Calculated properties

| compound | space group | method | remark | result |
|---|---|---|---|---|
| Ga3 Ge1 Ni4 | P4/mmm | PBEsol | - | ρ_calc 8.926 g cm⁻³; mean distance to the closest neighbouring atom 2.492 angstrom; unit-cell parameter a 2.889 angstrom; cell parameter along the c axis 11.52 angstrom; average distance from the Ni site to the atoms in its nearest-neighbour shell 2.605 angstrom |
| N1 Nb1 S1 | Immm | r2SCAN | - | formation enthalpy -0.8 eV/atom |
| Bi1 Ga2 S4 Sb1 | P2 | LDA | - | formation enthalpy -0.5 eV/atom |
| Ge1 Ni2 Si1 V2 | P4mm | PBEsol | - | B0 200 GPa |
| SiSb2Te4 | R-3m | LDA | doubtful: it includes the strain energy of another functional's geometry | formation enthalpy 0.0 eV/atom |
| PtN2 (platinum dinitride) | Pa-3 | HISS | - | calculated band gap 3.4 eV |
| CsRb3H4Po4 | Imm2 | PBEsol | - | D(E) averaged from about 0.4 eV below to about 0.4 eV above EF 0.431 states/eV per atom |
| Al3 In1 Sb4 | P-4m2 | LDA | - | cell volume per atom 30 Å³/atom |